First-principles data

r²SCAN gives As2 Hg1(101̄1) surface in P3̄m1, No. 164 (13.9 Å film) a WF of 4.6 eV. PBEsol gives a neutral Fe-on-Ir antisite in Fe3IrSi4 in R3 (32-atom cell) a mean outward relaxation of the nearest neighbours around the defect of -0.055 angstrom and a largest host-atom relaxation distance of 0.105 angstrom. r²SCAN predicts that S1 Sn1(010) surface in P2₁2₁2₁, No. 19 (14.8 Å film) has an electron affinity (EA) of 3.8 eV. As measured, S1 Sn1 (Pnma) has an electron affinity of 3.65 eV (single crystal, 300 K, XPS and IPES). SOGGA gives Nb3 Ta1 Ti2 in P1̄, No. 2 a calculated Eg of 0.0 eV.